Compound & Space group & Case & Method & Remark & Result \\
\hline
cadmium metaniobate (CdNb2O6) & C2/m, monoclinic & -3.6% biaxial strain parallel to (001) & HSE06 hybrid DFT & - & photon energy at which the absorption coefficient reaches 10 μm⁻¹ 5.569 eV; reflectance R at λ = 589 nm 12.85 %; n at 589 nm 2.117; k (589 nm) 0.000; n at 193 nm 2.961; k (193 nm) 1.059 \\
MnGeCl4 & C2/m, monoclinic & - & r²SCANh & - & maximum site-projected spin moment 4.604 μ_B \\
methane (CH4) & I-43m, cubic & under 1 GPa pressure & HSE06+BSE & - & Eb (lowest direct exciton) 1.740 eV; first bright exciton energy EX 7.960 eV; n_BSE(589 nm) 1.580 \\
Pt3Cu2 & R-3m & - & DFT-LDA & - & volume per atom 13.4 Å³ per atom \\
ordered TaPtAl0.5In0.5 & P-4m2, tetragonal & - & DFT-LDA & - & formation enthalpy -0.54 eV per atom \\
CaSbO3 & C2/m, monoclinic & - & DFT (PBEsol) & - & formation enthalpy -2.13 eV per atom \\
MnIr4CuCd2 & P4/mmm, tetragonal & - & r2SCAN meta-GGA & - & volume per atom 15.2 Å³ per atom \\
WZnAl2 & I-4m2, tetragonal & - & BEEF-vdW & - & volume per atom 14.9 Å³ per atom \\
Y3Pd2Mg & P4/mmm, tetragonal & - & r2SCAN meta-GGA & - & N(E) within ~0.2 eV of EF 0.648 states/eV per atom \\
CoNi2In & P4/mmm, tetragonal & - & DFT (PBEsol) & - & density 9.547 g/cc; mean nearest-neighbour distance 2.487 Å; a-axis lattice constant 3.002 Å; unit cell dimension c 5.621 Å; ⟨dNN⟩ (In site, 12-fold coordination) 2.740 Å \\
C18H15NO2 & P2_1, monoclinic & under 1.5 GPa pressure & TASK & doubtful: the result may have an error that comes from the set-up or the analysis & electron effective mass 3.51 m_0 \\
Ge2S3H2 & R-3, rhombohedral & -1.5% biaxial strain parallel to (0001) & evGW@r²SCAN & - & computed energy band gap 5.11 eV \\
K2HgSiTe4 & I-42m & +1.5% uniaxial strain along [001] & HSE06 hybrid DFT & - & a-axis lattice constant 8.642 Å; unit cell dimension c 7.381 Å; density 4.924 g/cc; mean nearest-neighbour distance 2.849 Å; shortest K–X distance (X in the first shell) 3.605 Å; largest K–ligand distance in the first coordination shell 3.863 Å \\
Sn2GeSe6 & P-3m1, trigonal & - & sX-LDA & - & computed energy band gap 0.40 eV \\
Hg7O3Cl2 & Pbcm, orthorhombic & - & HSE06 hybrid DFT & without LO-TO splitting & top zone-centre optical mode 576 cm^-1 \\
CoCuInSb & P2/m, monoclinic & uniaxial strain ε = +0.8% along [010] & r2SCAN meta-GGA & - & N(E) within ~0.2 eV of EF 0.473 states/eV per atom; energy difference ΔE with respect to the unstrained lattice 0.380 meV per atom; applied uniaxial stress (σ > 0 for tension) 0.992 GPa \\